According to r²SCAN, a neutral Ni vacancy defect in VNiSi (Pnma, no. 62) (Ni-rich) has an unrelaxed defect formation energy of 2.48 eV and a ΔM_net of 0.2 μB. At the r²SCAN level, a neutral N vacancy defect in Al5C3N (P63mc, no. 186) (N-rich) shows an unrelaxed defect formation energy of 5.68 eV and a ΔM_net of 1 μB. At the r²SCAN level, a neutral vanadium vacancy defect in VCoSi (Pnma, no. 62) (V-rich) shows an unrelaxed defect formation energy of 3.45 eV and a ΔM_net of 2.8 μB. At the r²SCAN level, a neutral Sc vacancy defect in B-type scandia (C2/m, no. 12) (site 4i at 0.14 0 0.49, Sc-rich) shows an unrelaxed defect formation energy of 15.07 eV and a ΔM_net of 1 μB. According to r²SCAN, a neutral Si vacancy in Ru4Si3 (Pnma) (site 4c at 0.15 0.25 0.97, Si-rich) has an unrelaxed defect formation energy of 2.69 eV and a ΔM_net of 0.0 μB. According to r²SCAN, a neutral P vacancy defect in wurtzite gallium(III) phosphide (P-rich) has an unrelaxed defect formation energy of 4.18 eV. According to r²SCAN, a neutral As vacancy defect in CuAu-ordered GaAlAs2 (P-4m2, no. 115) (As-rich) has an unrelaxed defect formation energy of 4.48 eV. At the r²SCAN level, a neutral Ag vacancy defect in PrAg2Ge2 (I4/mmm, no. 139) (Ag-rich) shows an unrelaxed defect formation energy of 0.77 eV and a change in total magnetic moment excluding 4f moments of 0.0 μB.